DFT results

* Pt(111) with adsorbed Al(CH3)2F: detailed balance with unit sticking on r2SCAN+rVV10//rev-vdW-DF2 (remark: the same calculation in rev-vdW-DF2 missed its lab check on binding energies; a bond is so stretched that an adsorbate may be little more than its pieces) desorption rate constant at 200 °C, log10(k/s⁻¹) -11.8, desorption rate constant at 300 °C, log10(k/s⁻¹) -6.6, desorption rate constant at 400 °C, log10(k/s⁻¹) -2.9
* CH3CH(CH3)NCHCH3 surface species on NiSi(010) with Ni and Si in the outermost layer (axis lengths b < a < c): detailed balance with unit sticking on optB88-vdW//rev-vdW-DF2 (remark: the same calculation in rev-vdW-DF2 missed its lab check on binding energies) desorption rate constant at 200 °C, log10(k/s⁻¹) -3.9, desorption rate constant at 300 °C, log10(k/s⁻¹) 0.0, desorption rate constant at 400 °C, log10(k/s⁻¹) 2.8
* Al/Ru-terminated RuAl(110) with adsorbed Al(C2H5)F2: detailed balance with unit sticking on optB88-vdW//rev-vdW-DF2 (remark: the same calculation in rev-vdW-DF2 missed its lab check on binding energies) desorption rate constant at 200 °C, log10(k/s⁻¹) -0.2, desorption rate constant at 300 °C, log10(k/s⁻¹) 3.0, desorption rate constant at 400 °C, log10(k/s⁻¹) 5.2
* vtms adsorbed on Al/Cu-terminated η2-CuAl(001) (axes b < c < a), vtms: vinyltrimethylsilane, SiC5H12: detailed balance with unit sticking on rev-vdW-DF2 (remark: this method missed its lab check on binding energies) desorption rate constant at 200 °C, log10(k/s⁻¹) 0.7, desorption rate constant at 300 °C, log10(k/s⁻¹) 3.7, desorption rate constant at 400 °C, log10(k/s⁻¹) 5.8